Computed values

r2SCAN run on Cu segregated to the Σ11 (113)[1-10] symmetric tilt GB in face-centred cubic Ir, substitutional at Ir site, 1.17 solute atoms/nm² finished: shortest Cu-Ir contact = 2.55 Å, Bader charge of the Cu solute = 0.38 e, extra boundary-normal displacement of the grains compared with the clean boundary (positive = expansion) = -0.02 Å